r2SCAN+D3(BJ)-ATM gives W substituting for In in In2Si2O7 in C2/m (1 in 6) (remark: doubtful: differences from other cells or methods may come from unequal k-meshes, smearings or other settings) a largest single-site spin moment (m_max) of 1.669 Bohr magnetons.

AM05 gives the (100) surface of Al2MnWO8 in Cmmm (9.3 Å film) a largest single-site spin moment (m_max) of 3.574 Bohr magnetons.

DFT-HSE06 predicts that a germanium atom occupying an oxygen lattice site (2-fold site) in ZnMoO4 (zinc molybdate) in #13 (Ge doping level: 6.25%) (remark: doubtful: differences from other cells or methods may come from unequal k-meshes, smearings or other settings) has a largest single-site spin moment (m_max) of 1.166 Bohr magnetons.

PBEsol+SOC predicts that PbCl2-type europium(II) chloride (remark: doubtful) has a largest single-site spin moment (m_max) of 6.648 Bohr magnetons and a largest single-atom μ_orb (magnitude) of 0.039 Bohr magnetons.

MVS predicts that K3NiO2 in P41212 has a largest single-site spin moment (m_max) of 0.894 Bohr magnetons.

rVV10 predicts that CrAlSe3 in #36 has a largest single-site spin moment (m_max) of 2.942 Bohr magnetons.

DFT (LDA) predicts that a chlorine atom occupying a nitrogen lattice site in AlN (aluminum nitride) in #225 (Cl doping level: 12.5%) has a largest single-site spin moment (m_max) of 0.000 Bohr magnetons.

DFT-HSE06 gives a (11-20) slab of CsReF6 in #148 (d_slab = 4.0 Å) a largest single-site spin moment (m_max) of 1.132 Bohr magnetons.